free pair of neutral sulfur and xenon atoms, lowest electronic state found, unrestricted calculation | scalar-relativistic r2SCAN | net number of unpaired spins (0.25 Å apart) 2 | net number of unpaired spins (0.35 Å apart) 2 | net number of unpaired spins (0.4 Å apart) 2 | net number of unpaired spins (0.45 Å apart) 2 | net number of unpaired spins (0.5 Å apart) 2 | net number of unpaired spins (0.6 Å apart) 2
reaction Al(CH3CH(CH2)CH3)* + H* → Al* + CH3CH(CH3)CH3* on Al-terminated Al3Ti(110) | harmonic transition-state theory on RPBE//rev-vdW-DF2 | log10 of the forward rate constant in s⁻¹ (200 °C, per site at unit coverages) -4.2 | log10 of the forward rate constant in s⁻¹ (300 °C, per site at unit coverages) -1.1 | log10 of the forward rate constant in s⁻¹ (400 °C, per site at unit coverages) 1.0 | log10 of the backward rate constant in s⁻¹ (300 °C, per site at unit coverages) -3.7